Calculated properties

## O/Mo(1 ML)/Rh/Os(0001)
RPA (GPAW, k points: 12) results
oxygen adsorption energy for the coverage step from 1/2 to 1 ML: -3.79 eV

## B_Si defect coordinated to 2 Ge and 2 Si at site 1 in plane 1 of Si₀.₅Ge₀.₅/a-Ti₀.₃₃(Si,Ge)0.67 junction sample 2
a tunnelling model on HSE06 + spin-orbit coupling results
decimal logarithm of the specific contact resistivity in ohm cm²: -9.21

## Σ11(113) boundary of rhodium with H solute in interstice 1
LDA (Quantum ESPRESSO, on a learned potential's structure, mesh ang: 32) results
E_seg per defect: -0.21 eV
GB energy: 0.3 J/m²

## Se hopping along Sn(for Si¹⁺)-Se(for O)-Ge(for Si⁴⁺) at a Si(111)/SiO2 interface, model C (across 20: Si-O-Si 135°)
DFT-HSE06 results
E_m: 0.48 eV